Pb2IBr2Cl (Pmn21) | r²SCAN+rVV10, averaged at 300 K | average effective mass of holes: 1.28 m_0
Li11Si6As5Te22 (P1, triclinic) | r²SCAN+rVV10 | calculated bandgap energy: 1.32 eV
Bi2InS4I (C2/m, monoclinic) | r²SCAN+rVV10 | static k value: 33.8
Fe2Si (P-3m1, trigonal) | r²SCAN | site magnetic moment (max.): 2.83 Bohr magnetons | magnetic polarization J: 0.00 T | abs(P(EF)): 0.0 % | E(lowest non-FM order) − E(FM): -27 meV per magnetic atom
CsKHfCl6 (P-43m, cubic) | HSE06 | calculated bandgap energy: 5.50 eV
BaInSn (P-6m2, hexagonal) | r²SCAN | ΔHf: -0.69 eV per atom
Cs3TlCl4 (R3m) | HSE06 | calculated bandgap energy: 4.77 eV
LiGa2Al2 (Cmmm, orthorhombic) | r²SCAN | cell volume per atom: 16.0 A^3/atom